Calculated properties

pristine monoclinic ZrO2(-111), C atom (bonded to 2 H, C and S) of intact adsorbed EtSH, surface concentration Γ = 0.75 nm⁻²
functional: r²SCAN ΔSCF on r²SCAN+rVV10 geometries
remark: its lab check passed, but had no case like this
C 1s binding energy (referenced to the vacuum level of the adsorbate-free surface, calibrated to one measured line): 290.87 eV

Al(N(CH3)2)F2 fragment on the aluminum/Ir-terminated IrAl(110) surface
functional: optB88-vdW//rev-vdW-DF2
remark: the same calculation in rev-vdW-DF2 missed its lab check on binding energies
harmonic Gibbs free energy of adsorption at 10 Pa and 200 °C: -1.28 eV
harmonic Gibbs free energy of adsorption at 10 Pa and 300 °C: -0.99 eV
harmonic Gibbs free energy of adsorption at 10 Pa and 400 °C: -0.70 eV

Mn_5 cluster supported on a WS2 monolayer, most stable configuration found, no reaction with the surface
functional: PBEsol
remark: the same calculation in r2SCAN+rVV10 missed its lab check; rests on an intact structure that is metastable against reacting with the surface
fragmentation energy into adsorbed clusters of 3 and 2 atoms: 2.05 eV

reaction Ir(MeCp)(chd)* + O* → Ir(cyclo[CH2CHCHCHCHCH])(MeCp)* + OH* on Ir(111), chd: 1,3-cyclohexadiene
functional: rev-vdW-DF2
remark: this method puts whole depositions too far uphill
energy change of the surface reaction, each species adsorbed on its own: -2.57 eV

amorphous In-Ga oxide (In:Ga = 3:1), O atom (neighbours Ga at 1.78 Å (which has 4 O), In at 2.06 Å (6 O), In at 2.08 Å (5 O)), defect-free, quenched sample 4, 1 eV broadening, energy scale calibrated to ZnO's measured peak
functional: r²SCAN with half a core hole
remark: such values missed their lab check; a learned potential made the glass
rising-edge energy at 0.25 Mb in the O K-edge absorption spectrum: 532.17 eV
O K-edge XAS centroid (528–548 eV): 539.14 eV
O K-edge XAS peak position (1st of 3 peaks): 535.1 eV
O K-edge XAS peak position (peak 2 of 3): 539.9 eV
photon energy at the 3rd of 3 O K-edge absorption maxima: 543.7 eV

gas-phase reaction Y(SH)3 → Y(SH)2 + SH
functional: CCSD(T)//PBE0-D3(BJ)
remark: not checked against measurements
bond dissociation enthalpy at 298 K: 395.5 kJ/mol

vapor-phase elimination of atomic Br from SeOBr2 to give SeOBr
functional: r²SCAN-D4//ωB97X-D3(BJ)
remark: not checked against measurements
BDE(0 K): 1.80 eV

S substituting for Mo at the coincidence interface of tetragonal MoSi2(110) with β-Si3N4(0001), interfacial solute density of one atom per 0.53 nm², 3:1 surface cells in coincidence at 29.9°, Si3N4 side strained by 3.1% and 2.8%
functional: PBEsol
remark: not checked against measurements; an idealized interface, with no sites tried inside the Si3N4
E_seg at the most stable segregation site, relative to a substitutional site in bulk MoSi2 (negative if bound): -4.45 eV

GaN, iron on the gallium site (Fe_Ga), charge -1, spin 2, about Cs symmetry, nucleus: Ga with 4 N at 1.90 to 1.96 Å, 3.18 Å from the atom with the most spin, mean of 2 alike
functional: HSE06
remark: the isotropic part lacks core polarization
isotropic hyperfine parameter a(⁶⁹Ga): 3.89 MHz
dipolar hyperfine coupling T(⁶⁹Ga) (A∥ = A_iso + 2T): 0.49 MHz

amorphous phase of InGaZnO4 (270 K/ps quench), In atom (with a share of the trapped electrons; neighbours O at 2.16, 2.19 and 2.19 Å; nearest metal In at 2.85 Å; 2.6 Å from the defect) at interstitial H (charge -1; as a hydroxyl; nearest metals Ga at 2.2 Å, In at 2.6 Å, In at 2.6 Å, Zn at 2.9 Å and In at 3.4 Å)
functional: r²SCAN ΔSCF
remark: not checked against measurements; a learned potential made the glass; it may ionize in a larger cell; metals trap two of the electrons, and in HSE06 such forms are almost never as stable as charge +1; without the cell's charged background, about 0.2 eV higher per unit of positive charge
In 3d BE shift vs. mean In BE of the defect-free film: 0.08 eV

self-trapped holes (a peroxide at charge +2) in amorphous In-Ga oxide (In:Ga = 2:1), on atoms within a few Å of an O site at the top of the valence band, originally bonded to Ga at 1.86 Å, Ga at 1.87 Å, In at 2.15 Å, Fermi level at the conduction band minimum, against the perfect film
functional: HISS
remark: a learned potential made the glass; not checked against measurements, and a related check on crystals missed; a single hole may be bound too weakly; one site in one model; includes a lasting rearrangement of the glass
formation energy in charge state +1: 2.22 eV

CCHCHCHCCHO on Mo(111)
functional: r²SCAN+rVV10//rev-vdW-DF2
remark: the same calculation in rev-vdW-DF2 missed its lab check
ΔE_form with CH4, H2O and H2 gases as the energy reference: 5.20 eV

rhombohedral LiNbO3 (R3c), LiNbO3-type crystal, [0001] compressive loading, cell otherwise free to relax
functional: r²SCAN
strain energy at 12% compressive strain: 105.4 meV per atom
strain energy at 14% compressive strain: 144.8 meV per atom
strain energy at 16% compressive strain: 190.9 meV per atom

ligand-exchange pathway from TiCl4 + Si2H6 to TiHCl3 + SiH3SiH2Cl in the gas phase
functional: r²SCAN-D4//ωB97X-D3(BJ)
remark: not checked against measurements
enthalpy of the singlet transition state relative to the separated reactants at 298 K: 116.2 kJ/mol

thermal ALD of TiSi2 on Si-terminated C54-TiSi2(111) from Ti(N(CH3)2)2Cl2, then SiH4, then H2, doses: 10 Pa for 2 s then 100 Pa for 10 s then 100 Pa for 10 s, with 5 s purges
functional: a mean-field microkinetic model on rev-vdW-DF2 (worse than guessing on published processes)
remark: this model missed its lab check; growth from the precursor alone may be false; the model has no sink for the precursor's carbon, so any that stays limits growth; some by-products' volatility is assumed; saturation is unsure, as dense layers rebuild the surface; no growth of TiSi2, with solid SiC favoured; that may be false, as this functional puts deposition too far uphill
net Si deposition per ALD cycle at 100 °C: 0.00 atoms/nm²
net Ti deposition per ALD cycle at 100 °C: 0.00 atoms/nm²
net Si deposition per ALD cycle at 200 °C: 0.00 atoms/nm²
net Ti deposition per ALD cycle at 200 °C: 0.00 atoms/nm²

the gas-phase dissociation Zr(OtBu) → Zr + OtBu
functional: PBE0-D3(BJ)//ωB97X-D3(BJ)
remark: not checked against measurements; an atom's spin-orbit lowering may be too small
BDE(0 K): 4.86 eV

monoclinic HfO2, cobalt at an interstitial site (Co_i), charge +2, spin 1/2, about Ci symmetry, nucleus: O with 4 Hf at 2.17 to 2.23 Å, 3.1 Å from the atom with the most spin, mean of 2 alike
functional: PBEsol on HSE06 geometries
¹⁷O hyperfine coupling (A_xx + A_yy + A_zz)/3: -0.21 MHz
¹⁷O dipolar hyperfine coupling T (A∥ = a_iso + 2T): -0.65 MHz
¹⁷O quadrupole coupling constant: -0.53 MHz
integrated spin magnetization in the atom's Voronoi volume: 0.001 electrons

gaseous AlH2(NHMe)⁺, doublet, cation of: dihydrido(methylamido)aluminium
functional: ωB97X-D3(BJ)
Al Hirshfeld charge: 0.74 e
Hirshfeld charge of each terminal hydrogen attached directly to the central aluminum: -0.10 e
Hirshfeld charge on the methylamido ligand: 0.47 e
Hirshfeld spin population on the Al atom: 0.06
Hirshfeld spin density on each terminal H of the central Al atom: 0
Hirshfeld spin population on the methylamido ligand: 0.95

clean Si0.5Ge0.5(001)-(2×1) with a_in-plane = a_Si (ε = −2.0%), reaction SiH3CH3(g) → SiH2CH3* + H* (dissociative adsorption) at the two atoms of one dimer (bare Si and bare Si), 2.36 nm² surface cell
functional: transition-state theory on r²SCAN+rVV10
remark: this method missed its lab check on barriers; one random arrangement of the alloy
log₁₀ of the first-order rate constant for reaction from the adsorbed state, in s⁻¹, at 800 °C: 10.6
log₁₀ of the first-order rate constant for reaction from the adsorbed state, in s⁻¹, at 1000 °C: 10.8

surface reaction hfac(ads) + HCOOH(ads) → Hhfac(ads) + HCOO(ads) on Rh(211), Hhfac: hexafluoroacetylacetone (enol), hfac: hexafluoroacetylacetonate
functional: harmonic transition-state theory on r²SCAN+rVV10//rev-vdW-DF2
remark: the same calculation in rev-vdW-DF2 missed its lab check on barriers; the slab's lower magnetic state isn't used
log10 k_fwd (s⁻¹ per site, unit coverages) at 200 °C: 10.5
log10 k_fwd (s⁻¹ per site, unit coverages) at 300 °C: 10.8
log10 k_fwd (s⁻¹ per site, unit coverages) at 400 °C: 11.0
base-10 logarithm of the per-site reverse rate constant in s⁻¹ at 300 °C and unit coverages: 5.5

cubic AlNi (Pm-3m), vacancy-mediated tantalum diffusion, at a Ni lattice site with a paired Ni vacancy, rich limits bounded by the pure elements or by spontaneously forming vacancies, no competing compounds included
functional: optB86b-vdW on r²SCAN geometries
remark: the same calculation in r2SCAN missed its lab check; an upper bound; diffusion in real samples may be far faster
activation energy for diffusion including vacancy formation in the nickel-rich limit: 3.39 eV
activation energy for diffusion including vacancy formation in the aluminum-rich limit: 2.32 eV

gas-phase electron-impact dissociative ionization e + VI4 → VI3⁺ + I + 2e
functional: PBE0-D3(BJ)//ωB97X-D3(BJ)
remark: not checked against measurements; includes a large, rough spin-orbit shift
minimum energy thermochemically required for the reaction at 0 K: 10.23 eV

N on O's site in amorphous In-Zn oxide (In:Zn = 1:1), at an O site originally bonded to Zn at 1.97 Å, Zn at 1.98 Å, Zn at 2.02 Å, In at 2.21 Å
functional: DD-PBE0
remark: a learned potential made the glass; not checked against measurements, and a related check on crystals missed; one site in one model
(1+/1−) charge transition level below the CBM: 0.86 eV
(1+/1−) charge transition level above the VBM: 1.67 eV

bare W(110) versus amorphous HfO2 with 6.7 OH per nm², initial uptake of tetrakis(dimethylamido)hafnium after the inhibitor trimethoxy(phenyl)silane (100 Pa; a layer with a one-molecule gap in each cell wherever it stays), precursor at 10 Pa
functional: transition-state theory on rev-vdW-DF2//r²SCAN+rVV10 (no better than guessing on published processes)
remark: this method missed its lab check on sticking probabilities; first steps on ideal surfaces, not a film's selectivity; one patch of a glass that a learned potential made; the limits are for a further step that takes 1 s or no time; this approach missed its lab check on selectivity; uptake on HfO2 is rough; uptake on W(110) may be too high
lower bound on the uptake rate on W(110) relative to that on HfO2 at 150 °C, as log10: 9.9
maximum log10 ratio of uptake rates, W(110) over HfO2, at 150 °C (upper bound): 11.4

gas-phase reaction Ag(dmamp) → Ag + dmamp, dmamp: 1-dimethylamino-2-methyl-2-propoxo
functional: CCSD(T)//PBE0-D3(BJ)
remark: not checked against measurements; the program warned about an electronic state
bond dissociation enthalpy at 298 K: 237.7 kJ/mol

gaseous SiF4(NMe3), name: tetrafluoro(trimethylamine)silicon
functional: binary-encounter-Bethe (BEB) theory on Hartree-Fock orbitals with an ωB97M-V threshold
remark: not checked against measurements
electron collisional ionisation rate coefficient in a Maxwellian plasma with kT_e = 2 eV: 7.1e-17 m³/s
electron collisional ionisation rate coefficient in a Maxwellian plasma with kT_e = 3 eV: 9.1e-16 m³/s
electron collisional ionisation rate coefficient in a Maxwellian plasma with kT_e = 5 eV: 9.1e-15 m³/s
electron collisional ionisation rate coefficient in a Maxwellian plasma with kT_e = 10 eV: 6.9e-14 m³/s

COOH* → COH* + O* on Ru(0001)
functional: rev-vdW-DF2
remark: not checked against measurements
energy change of the surface reaction, each species adsorbed on its own: -0.80 eV

SiMe3Cl adsorbed on Si(100)-(2×1), with one Cl on each dimer atom, non-dissociative adsorption, θ = 0.85 nm⁻²
functional: RPA@PBEsol//r²SCAN+rVV10
remark: not checked against measurements
E_ad (negative values indicate attraction to the surface): -0.24 eV

hydroxylated α-Al2O3(0001) (15.3 bridging OH per nm²) with adsorbed XeF2, non-dissociative adsorption, θ = 0.73 nm⁻²
functional: r²SCAN+rVV10
remark: not checked against measurements
E_ad (negative values indicate attraction to the surface): -0.56 eV

wurtzite ZnO (P63mc), Cu on Zn's site next to interstitial H, charge 0, Cs symmetry, local vibrational mode: the 3rd highest of 4, a bend or wag of H across its bond to O
functional: HSE06 at r²SCAN's lattice
harmonic wavenumber: 779 1/cm

the reaction TaH(CH3)3Cl* + H* → Ta(CH3)3Cl* + H2* on Al-terminated Al3Ta(110)
functional: RPBE//rev-vdW-DF2
remark: this method puts whole depositions too far uphill
energy change of the surface reaction, each species adsorbed on its own: -0.14 eV

Al-doped rutile TiO2 with 2 Al replacing Ti and 1 O vacancy per 8 formula units, epitaxial (001) film at a biaxial strain of +2%, most stable of the arrangements tested, Cm phase, in the ideal rutile frame with a ≤ b
functional: PBEsol
remark: not checked against measurements; undoped rutile TiO2 comes out much too soft; includes local shifts around the defects
mean polar off-centring of titanium along the a axis: 0.056 Å
site-averaged Ti polar displacement δ_b: 0.056 Å
average polar displacement of Ti along c: 0.043 Å